[r2SCAN meta-GGA] BiPrO3 (Pnma): optical permittivity ε_opt = 5.90, lowest optical phonon frequency at Γ = -169 cm^-1, highest phonon frequency at Γ with the non-analytical term correction = 561 cm^-1
[r2SCAN meta-GGA] SrCuSi (P-6m2): ΔEf = -0.38 eV per atom
[r2SCAN meta-GGA] InScS2 (R-3m): ΔEf = -1.50 eV per atom
[PBEsol, quasi-harmonic to first order] PaPtIn (F-43m): average linear thermal expansion coefficient at 300 K (PBEsol) = 8.3 ppm/°C, mean linear CTE (300–1000 K, PBEsol) = 8.7 ppm/°C, Grüneisen γ (PBEsol, 300 K) = 1.84, PBEsol thermal pressure coefficient at 300 K = 3.18 MPa/K
[r²SCAN+rVV10] SnK2H2S3 (Cm): net spin moment = 0.00 μB/atom
[r2SCAN meta-GGA] SnZr2N (P6_3/mmc): Drude plasma frequency calculated with r2SCAN = 5.40 eV, line resistivity at 8 nm linewidth and 300 K (square cross-section, r2SCAN) = 24.3 micro-ohm cm, ρph(77 K) from Ziman's formula with r2SCAN = 2.58 micro-ohm cm, r2SCAN relative temperature coefficient of the electron-phonon resistivity, d(ln ρ)/dT, at 300 K = 0.40 % per K, τ_Drude (300 K, r2SCAN) = 8.3 fs, ratio of the largest to the smallest principal resistivity calculated with r2SCAN = 3.06
[r²SCAN+rVV10] Nb2LiSe4 (R-3m): net spin moment = 0.00 μB/atom
[r²SCAN+rVV10] Ag3TeS3I (R3m): volume = 26.1 Å³ per atom